Simulation summary

formula	symmetry	case	theory	remark	fault energy [mJ/m²]
AlSb	F-43m	antiphase domain boundary on (110), after sliding sideways from the ideal structure, under 3% tensile strain along the plane's normal, counting the work against that constant stress	r²SCAN	not checked against measurements	425
the intrinsic stacking fault on (111) in a random fcc Au0.75Pd0.25 alloy	-	without segregation	PBEsol on r2SCAN geometries	the same calculation in r2SCAN missed its lab check	87.9